crystal; space group; theory; result
K4P2Se6·4H2O; Cmce; DFT (r2SCAN); "gap slope with pressure 79.9 meV/GPa; theoretical gap slope with log volume -1.57 eV; theoretical least direct gap slope with log volume -1.51 eV; hydrostatic bulk modulus 19.7 GPa"
GdMn3V4O12; R-3; r2SCAN+U; "gap slope with pressure -3.7 meV/GPa; theoretical gap slope with log volume 0.80 eV; theoretical least direct gap slope with log volume 0.68 eV; log moment slope with log volume 0.17; hydrostatic bulk modulus 218 GPa"
CdZnO2; P3m1; DFT (r2SCAN); "gap slope with pressure -0.6 meV/GPa; theoretical gap slope with log volume 0.07 eV; theoretical least direct gap slope with log volume 0.07 eV; hydrostatic bulk modulus 118 GPa"
ZnVP2O7; P-1; r2SCAN+U; "gap slope with pressure -10.2 meV/GPa; theoretical gap slope with log volume 0.75 eV; log moment slope with log volume 0.00; hydrostatic bulk modulus 73.8 GPa"